Simulation summary

La2AgSi3 in Fmmm, Ba substituting for La (next to 4 Ag and 8 Si), 1 in 8; r2SCAN meta-GGA; unit-cell edge length a 8.425 angstrom; b-axis length 8.995 angstrom; c 14.61 angstrom; average nearest-neighbor distance at the 12-coordinate dopant site 3.374 angstrom; relative change in volume per atom 1.883 %